- amorphous SiO2 surface bearing 4.1 OH groups per nm², reaction [C2H3O2]* + Hf(OtBu)4 → OtBu* + [C2H3O2]Hf(OtBu)3 (Hf(OtBu)4 = tetrakis(tert-butoxo)hafnium) at a full inhibitor layer of acetic acid (bound by AcOH + OH* → C2H3O2* + H2O; 3.4 per nm²), less one molecule per cell,, 1.45 nm² periodic slab, gas held at 10 Pa: transition-state theory on optB88-vdW//r²SCAN+rVV10 (remark: not checked against measurements; one patch of a glass that a learned potential made; the slab has a lower form; with estimated vibrations) log10 of the net rate per site in s⁻¹ at 150 °C, for this reaction in the absence of competing ones 0.1, log10 of the net rate per site in s⁻¹ at 250 °C, for this reaction in the absence of competing ones -1.1, log10 of the net rate per site in s⁻¹ at 350 °C, for this reaction in the absence of competing ones -1.9